DFT results

Compound	Space group	Theory	Remark	Energy of mixing from CaBi2TiO6 and CaSb2TiO6 in the R3 structure [meV/atom]
CaBiSbTiO6	R3	DFT (PBEsol)	doubtful: the cell and its end members may not have kept one structure	23.25